Calculated properties

* Sc3VCo4 [P4/mmm]: BEEF-vdW (remark: doubtful: it includes the strain energy of another functional's geometry) formation enthalpy -0.3 eV per atom
* CoNi2 [C2/m]: PET-OMat-S (machine-learned potential) formation enthalpy 0.0 eV per atom
* Cr3RuAl4 [P4/mmm]: mBEEF formation enthalpy -0.4 eV per atom
* B2NAs [P3m1]: r2SCAN+rVV10 formation enthalpy 0.3 eV per atom
* Lu2S2Te [Immm]: HSE06 formation enthalpy -2.0 eV per atom
* Ti8Sn [I4/mmm]: HSE06 (remark: doubtful: it includes the strain energy of another functional's geometry) formation enthalpy -0.1 eV per atom
* PbSiOSe2 [P212121]: HSE06 formation enthalpy -1.2 eV per atom
* Ag3AuSb4Te4 [P-1], ordered P-1 structure with 33% unlike-atom pairs: PET-OMat-S (machine-learned potential) formation enthalpy 0.0 eV per atom
* Mo4Se2TeS5 [Cm]: optB88-vdW formation enthalpy -0.7 eV per atom
* Ti5WZn2 [I4/mmm]: r²SCAN formation enthalpy -0.1 eV per atom
* Ti2CrAg [P4/mmm]: PBEsol formation enthalpy 0.0 eV per atom
* K2ScTlCl6 [R3], R3 order with 20% unlike pairs: r²SCAN formation enthalpy -2.1 eV per atom
* UCuSb2 [P4/nmm]: PBEsol formation enthalpy -0.2 eV per atom
* Ga3Se2S [Immm]: r²SCAN formation enthalpy -0.4 eV per atom
* CsTl2OCl [P4/mbm]: PBEsol formation enthalpy -0.9 eV per atom
* Ge2CuS3 [P-3m1]: r²SCAN formation enthalpy -0.2 eV per atom
* YIrAl [P-62m]: r²SCAN formation enthalpy -1.0 eV per atom
* B4N2PSb [Cm]: PBEsol formation enthalpy 0.0 eV per atom
* Hf4AlC2Te [P-6m2]: rMS-RPBEl formation enthalpy -0.8 eV per atom
* SrCu4Ge3 [P4/mmm]: PBEsol formation enthalpy -0.2 eV per atom
* AgAsSeS [R3m]: PET-OMAD-S (machine-learned potential) formation enthalpy -0.1 eV per atom
* Al5PAs4 [R-3m]: MS-PBEl (remark: doubtful: it includes the strain energy of another functional's geometry) formation enthalpy -0.2 eV per atom
* Cs2SeI6 [Fm-3m]: r²SCAN formation enthalpy -1.0 eV per atom
* Ir2Te [P63/mmc]: HSE06 formation enthalpy 0.3 eV per atom
* Nb2S2SeTe [Pm]: rVV10 formation enthalpy -0.9 eV per atom
* ScPt5As [P4/mmm]: HSE06 formation enthalpy -1.0 eV per atom
* Cd5HgSSe5 [R3]: PET-MAD-S 1.6 (machine-learned potential) formation enthalpy -0.7 eV per atom
* CaPdSe2O6 [C2/c]: HSE06 formation enthalpy -1.3 eV per atom
* Mo2VSe4Te2 [P3m1]: optPBE-vdW (remark: doubtful: it includes the strain energy of another functional's geometry) formation enthalpy -0.5 eV per atom
* AgTi7 [Fm-3m]: vdW-DF2 (remark: doubtful: it includes the strain energy of another functional's geometry) formation enthalpy 0.1 eV per atom
* FeNi3S4 [P-43m]: LDA (remark: doubtful: it includes the strain energy of another functional's geometry) formation enthalpy -0.6 eV per atom
* Cd7S5SeTe [R3m]: r²SCAN formation enthalpy -0.7 eV per atom